DFT results

With r²SCAN+U, we obtain for triclinic BaMnP2O7 (space group P-1, No. 2) a magnetic moment of 0.00 μB/atom. With hybrid DFT (HSE06), we obtain for tetragonal Ag2ZnGeS4 (space group I-42m, No. 121) a calculated band gap of 1.75 eV. In experiments on it, the band gap is 2.5 eV (tetragonal). Calculations on CuMnInSe3 (space group P-4) with an independent-particle absorption spectrum (r²SCAN+rVV10, shifted to HSE06's gap) yield a limiting solar efficiency of a film 30 nm thick of 10.55 %, a calculated height of the onset of absorption above the band gap of 0.07 eV, a birefringence at 589 nm of 0.136 and a refractive index at 589 nm of 3.04. With r²SCAN+rVV10, we obtain for tetragonal Pr5Pd2Bi (space group I4/mcm, No. 140) a density of 8.10 g/cm³, an energy above competing phases of 34 meV/atom and a states at Fermi level of 0.90 per eV per atom.